Calculated properties

[r2SCAN with half a core hole] InGaZnO4 with an amorphous structure, O atom (of a hydroxyl; neighbours Zn at 1.91 Å (which has 4 O), Ga at 2.13 Å (5 O), In at 2.31 Å (6 O); H at 0.979 Å; 0.98 Å from the defect) at interstitial H (charge +1; as a hydroxyl; nearest metals Zn at 2.2 Å, In at 2.5 Å, In at 2.6 Å, Ga at 2.6 Å and In at 2.7 Å), 1 eV smearing, energy calibration from the experimental ZnO peak position (remark: such values missed their lab check; a learned potential made the glass): onset energy of the oxygen K-edge NEXAFS spectrum at the 0.25 Mb level = 533.97 eV, center of gravity of the O K-edge absorption from 528 to 548 eV = 540.06 eV, energy of the sole O K-edge XANES peak = 537.7 eV